Computed values

Calculations on Rb2FeF5 (P4/mmm) with HSE06 yield a sizes of the largest moments within atomic spheres (Fe) of 4.08 μB and a sizes of the largest moments within atomic spheres (F) of 0.10 μB. As measured, Rb2FeF5 (Pnma) has an ordered moment of 3.5 μB (for Fe, 0 K, neutron diffraction).